Computed values

TiO2:Y (rutile, 2 Y_Ti + 1 V_O in 8 f.u.), most energetically favorable configuration examined, (101) film epitaxially constrained to the MoO2 lattice, symmetry P1 by r2SCAN+rVV10 (remark: not checked against measurements; the film keeps a shear from its dopants' order) -> ε_in-plane imposed through the basal lattice constant (tensile strain positive) 2.34 %, ε_in-plane imposed through lattice constant c (tensile strain positive) -11.35 %